Calculated properties

Formula; Space group; Case; Method; Remark; Result
D022 TiAl3; -; (112)-oriented surface; r2SCAN meta-GGA; on (112), with the saddle 0.08 eV below the gas; r2SCAN H2O(g) dissociative chemisorption barrier 0.00 eV
MgZr6N; P-1, #2; (12-1)-oriented surface; r2SCAN meta-GGA; on (12−1), with the saddle 0.73 eV below the gas; r2SCAN H2O(g) dissociative chemisorption barrier 0.00 eV
BaAu12; I4/mmm, #139; (101)-oriented surface; r2SCAN meta-GGA; on the BaAu4 side of (101), O next to Au and Ba, H to Au; "r2SCAN H2O(g) dissociative chemisorption barrier 0.18 eV; dissociation barrier of adsorbed H2O (r2SCAN) 0.96 eV; ETS(H2O dissociation, r²SCAN) 0.181 eV; final-state energy for H2O dissociation onto adjacent sites (r2SCAN) -0.39 eV"
ScHf2N3; P-3m1, #164; (10-12)-oriented surface; r2SCAN meta-GGA; on (10−12), with the saddle 0.48 eV below the gas; r2SCAN H2O(g) dissociative chemisorption barrier 0.00 eV
Hf4GaC2; R-3m, #166; (0001)-oriented surface; the study of a molecule's splitting in DFT (r2SCAN, on a path from the gas that only a learned potential relaxed); on (0001); r2SCAN H2O(g) dissociative chemisorption barrier 0.00 eV
YFe2Ge2; I4/mmm, #139; (001)-oriented surface; r2SCAN meta-GGA; on the Y side of (001), with the saddle 0.47 eV below the gas; r2SCAN H2O(g) dissociative chemisorption barrier 0.00 eV
BaPdIn2Sn; I4mm, #107; (001)-oriented surface; r2SCAN meta-GGA; on the Ba side of (001), with the saddle 0.02 eV below the gas; r2SCAN H2O(g) dissociative chemisorption barrier 0.00 eV
MgHf4N5; I4/m; (001) surface; r2SCAN meta-GGA; on (001), with the saddle 0.53 eV below the gas; r2SCAN H2O(g) dissociative chemisorption barrier 0.00 eV
Hf5GaSn3; P63/mcm, #193; (10-10)-oriented surface; r2SCAN meta-GGA; on (10−10), with the saddle 0.41 eV below the gas; r2SCAN H2O(g) dissociative chemisorption barrier 0.00 eV
Sc3Hf5N8; R-3m, #166; (01-12)-oriented surface; r2SCAN meta-GGA; on the ScHf3N4 side of (01−12), with the saddle 0.51 eV below the gas; r2SCAN H2O(g) dissociative chemisorption barrier 0.00 eV
MoB3; R-3m, #166; (01-12)-oriented surface; r2SCAN meta-GGA; on (01−12); r2SCAN H2O(g) dissociative chemisorption barrier 0.00 eV
VNi15Sn4; P4/mmm, #123; (115)-oriented surface; r2SCAN meta-GGA; on (115), with the saddle 0.33 eV below the gas; r2SCAN H2O(g) dissociative chemisorption barrier 0.00 eV
Fe8Co; I4/mmm; (110) surface; r2SCAN meta-GGA; on the Fe side of (110), with the saddle 0.09 eV below the gas; r2SCAN H2O(g) dissociative chemisorption barrier 0.00 eV
TaW3B4; Pmm2, #25; (111)-oriented surface; r2SCAN meta-GGA; on the TaWB2 side of (111), with the saddle 0.30 eV below the gas; r2SCAN H2O(g) dissociative chemisorption barrier 0.00 eV
BaCdSn3; I4mm, #107; (112)-oriented surface; r2SCAN meta-GGA; on the Cd side of (112), O next to Ba, H to Ba and Sn; "r2SCAN H2O(g) dissociative chemisorption barrier 0.34 eV; dissociation barrier of adsorbed H2O (r2SCAN) 0.99 eV; ETS(H2O dissociation, r²SCAN) 0.339 eV"
HfTi3N; C2/m, #12; (10-1)-oriented surface; r2SCAN meta-GGA; on (10−1), with the saddle 1.12 eV below the gas; r2SCAN H2O(g) dissociative chemisorption barrier 0.00 eV
TbPt2In; P63/mmc, #194; (11-20)-oriented surface; r2SCAN meta-GGA; on (11−20), with the saddle 0.58 eV below the gas; r2SCAN H2O(g) dissociative chemisorption barrier 0.00 eV
ZrNi3Si2; C2/m, #12; (11-3)-oriented surface; r2SCAN meta-GGA; on (11−3), with the saddle 0.61 eV below the gas; r2SCAN H2O(g) dissociative chemisorption barrier 0.00 eV
Zr5SiSb2; I4/mcm, #140; (100)-oriented surface; r2SCAN meta-GGA; on (100), with the saddle 0.98 eV below the gas; r2SCAN H2O(g) dissociative chemisorption barrier 0.00 eV
Mg2Zr; C2/m, #12; (001)-oriented surface; r2SCAN meta-GGA; on (001), with the saddle 0.22 eV below the gas; r2SCAN H2O(g) dissociative chemisorption barrier 0.00 eV
Sc2Fe3Al; P63/mmc, #194; (0001)-oriented surface; r2SCAN meta-GGA; on (0001), with the saddle 0.67 eV below the gas; r2SCAN H2O(g) dissociative chemisorption barrier 0.00 eV
SrCu2Al3; Cmcm, #63; (110)-oriented surface; r2SCAN meta-GGA; on the Sr side of (110), with the saddle 0.42 eV below the gas; r2SCAN H2O(g) dissociative chemisorption barrier 0.00 eV
YMoO3; Pnma, #62; (121)-oriented surface; the study of a molecule's splitting in DFT (r2SCAN, on a path from the gas that only a learned potential relaxed); on (121); r2SCAN H2O(g) dissociative chemisorption barrier 0.00 eV
Sc2FeIr5B2; P4/mbm, #127; (110)-oriented surface; r2SCAN meta-GGA; on (110), with the saddle 1.17 eV below the gas; r2SCAN H2O(g) dissociative chemisorption barrier 0.00 eV